Simulation summary

Q: What does r²SCAN+SOC give for Pd₃Cu (0001) [P6₃/mmc] (thickness t = 6.7 Å)?
A: The surface energy γ is 1.49 J/m².

Task: estimate the MACE-MPA-0 (machine-learned potential) result for MnFe₂Co₃ [P4/mmm].
Answer: lowest zone-center optical phonon frequency (negative if imaginary) 142.4 1/cm

Task: estimate the HSE06 result for Sr₃Ga₂O₆ (101) [I4/mmm] (thickness t = 3.8 Å).
Answer: surface energy γ 0.81 J/m²

Task: estimate the HSE06 result for MgSc₄Ag [P4/mmm] (remark: doubtful: it includes the strain energy of another functional's geometry).
Answer: enthalpy of formation -0.07 eV per atom